DFT results

Task: estimate the PBEsol result for Sr7Ag3 (P63mc).
Answer: electronic density of states near the Fermi level (within about 0.4 eV) 0.860 states/eV per atom

Task: estimate the PBEsol result for SrMgZn2Ge2 (strontium magnesium zinc germanide) (P-3m1, #164).
Answer: electronic density of states near the Fermi level (within about 0.4 eV) 0.204 states/eV per atom

Task: estimate the HSE06 result for the (001) surface of RbHgSbSe3 (P21/c) (8.4 Å film).
Answer: electron affinity (EA) 2.59 eV

Q: What does PBEsol give for Mn1 S3 Se1 Y2 (R-3m, #166)?
A: The maximum local spin moment is 4.219 μ_B and the mixing enthalpy with respect to Fd-3m Y2MnS4 and Fd-3m Y2MnSe4 is 3.075 meV/atom.

Q: What does HSE06 give for Bi_{Si} (site 2 of 5) in Sn2Si5 (tin silicide) (C2/m, #12) (1 out of 30) (remark: doubtful)?
A: The total spin magnetic moment of the cell is 1 μ_B.

Task: estimate the HSE06 result for a neutral S-on-Rh antisite in Rh3Bi2S2 (I213) (28-atom cell, from the pure elements) (remark: doubtful: it includes the strain energy of another functional's geometry).
Answer: E_form 2.14 eV

Q: What does HSE06 give for Al1 As2 Ga3 P1 Sb1 (P1, #1)?
A: The average distance d_avg from Al to the 4 nearest atoms is 2.486 Å.

Q: What does HSE06 give for O_{N} (site 1 of 8) in InGa5Al2N8 (indium gallium aluminum nitride) (Cm, #8) (1 out of 16)?
A: The theoretical widest band gap in the vicinity of the Fermi level is 2.146 eV and the theoretical occupied-unoccupied gap is 0.000 eV.

Q: What does PET-MAD-S 1.6 (machine-learned potential) give for neutral V_{Cu} (9-fold site) in intermetallic Au2Cu2Sn (I4mm, #107) (25-atom supercell, referenced to the pure elements)?
A: The E_form is -0.21 eV.

Q: What does WC give for the (100) surface of Ba2HgSbBi (Cmc21) (4.9 Å film) (remark: doubtful: it includes the strain energy of another functional's geometry)?
A: The specific surface energy is 0.52 J/m².

Q: What does r2SCAN give for the (010) face of TaV2N (tantalum vanadium nitride) (C2/m, #12) (film thickness 4.4 Å)?
A: The average nearest-neighbor distance is 2.034 Å, the slab thickness between the outermost nuclei is 2.283 Å and the shortest nearest-neighbor distance is 1.975 Å.

Q: What does r2SCAN+D3(BJ) give for F_{O} (1-fold site) in Ba1 Br1 H5 O3 (P4/nmm, #129) (1 out of 12)?
A: The avg. dopant–NN distance is 1.667 Å and the lattice volume change on a per-atom basis is 7.732 %.

In experiments on bulk Zr3N4 (cubic Th3P4 type, I-43d), the band gap is 1.6 eV (direct; spectroscopy combined with theory, soft X-ray spectroscopy).
Q: What does HISS give for the (11-20) face of trizirconium tetranitride (Zr3N4) (R-3m, #166) (film thickness 5.1 Å)?
A: The theoretical VBM–CBM gap is 1.93 eV.

Task: estimate the r2SCAN result for the (110) face of Cs2RbScF6 (cesium rubidium scandium fluoride) (Fm-3m, #225) (film thickness 6.6 Å).
Answer: ionization potential (IP) 7.27 eV

Task: estimate the PBEsol result for neutral V_{Zn} (site 1 of 2) in CdZn2S3 (cadmium zinc sulfide) (R3m, #160) (24-atom supercell, referenced to the pure elements).
Answer: E_form 3.98 eV

Q: What does HISS give for neutral V_{Ni} (site 2 of 3) in intermetallic PtNi5Al6 (Cmmm, #65) (periodic cell with 36 atoms)?
A: The electronic density of states near the Fermi level (within about 0.4 eV) is 0.276 states/eV per atom.